Computed values

alpha-SnS (Pnma, no. 62) (under uniaxial strain of +1% in the [001] direction, other dimensions fixed) was studied in rev-vdW-DF2, where its calculated E_gap equals 0.8 eV. In the lab, unstrained SnS (orthorhombic, Pnma) shows a band gap of 1.11 eV (single crystal, 77 K, indirect, optical absorption).
Within GW (G0W0@PBEsol), GeSi11 (Cm, no. 8) is found to have a calculated E_gap of 0.8 eV.
SiO2 (P6422, no. 181) was studied in DFT-PBE, where its calculated E_gap equals 5.5 eV. Experimentally, SiO2 (amorphous, fused silica) has a band gap of 9.0 eV (298 K).
YNbO4 (Pnna) (on the lattice of BiNbO4) was studied in PBE0@PBE, where its calculated E_gap equals 6.0 eV. In the lab, unstrained YNbO4 (C2/c) shows a band gap of 4.1 eV.